{"formula": "As1 Se3 Tl3", "sg": "R3m, no. 160", "case": "I on the Se site, 1 out of 12", "xc": "PW91", "remark": "doubtful: the moment doesn't fit the electron count, so bands are partly filled on this k-mesh", "total spin magnetic moment of the cell [μB]": 0.892, "maximum spin magnetic moment on a single atom [μB]": 0.103}
{"formula": "Ni2 Pt1(001) slab", "sg": "Immm, no. 71", "case": "3.9-Å-thick slab", "xc": "GGA-PBEsol", "work function φ [eV]": 4.50}